Calculated properties

| Formula | Theory | Remark | ΔE_rxn (species adsorbed separately) [eV] |
|---|---|---|---|
| step in which adsorbed MoF6 and adsorbed Zn react to give adsorbed MoF5 and adsorbed ZnF on Mo(110) | RPBE//rev-vdW-DF2 | this method puts whole depositions too far uphill; an adsorbed state has a lower form, perhaps behind a barrier | -1.37 |